Calculated properties

Pb2W in P6222, hexagonal, under an applied pressure of 1.5 GPa; EAM (force field); average volume per atom: 26 A^3/atom
Hg4MgS5 in I-4m2, tetragonal; DFT-PBEsol; lowest ω_opt(Γ) (< 0 if imaginary): 22.73 cm^-1
Pb6SeTe5 in P2/m, monoclinic, shear strain of +4.5% between the [100] and [001] directions; PET-MAD-S 1.6 (machine-learned potential); E(ε) − E(0): 8.036 meV atom⁻¹; shearing stress: 1.702 GPa
ZnCdSSe in P3m1, trigonal; DFT (LDA) (remark: without LO-TO splitting); top zone-centre optical mode: 290 cm^-1